First-principles data

Within PBEsol on rescaled r2SCAN geometries, a free-standing 1.15 nm thick (111) film of Al (aluminum) (Fm-3m, cubic) (5 atomic planes, ordered array of 7.3 Cl adatoms per nm² on the upper surface) is found to have a density of states at the Fermi level (per atom of the conductor) of 0.394 states/(eV atom).